Q: What does ωB97M-V/SMD//B3LYP-D4 give for H3PO4-assisted hydrolysis of the Si–N bond in the silicon nitride cluster model Si(NH2)3-NH2 in aqueous solution (3 further explicit waters, etchant at 1 mol/L, associative path) (remark: this method missed its lab check)?
A: The electronic energy of the third saddle point (H transfer) relative to the separated-reactant limit is -134.7 kJ mol⁻¹, the electronic energy ΔE of the fourth reaction intermediate (adduct) referenced to infinitely separated reactants is -157.2 kJ mol⁻¹ and the electronic energy of the fourth transition state (Si–N bond breaking) with respect to the isolated reactants is -98.8 kJ mol⁻¹.

Task: estimate the ωB97M-V/SMD//B3LYP-D4 result for OH⁻-mediated Si–Si scission of SiF3-SiF3 (a cluster representing silicon) in aqueous medium (3 further explicit waters, etchant at 1 mol/L, associative path) (remark: this method missed its lab check; the vibrations don't confirm a saddle).
Answer: ΔE_el(TS3, Si–O formation) vs. separated reactants -162.5 kJ mol⁻¹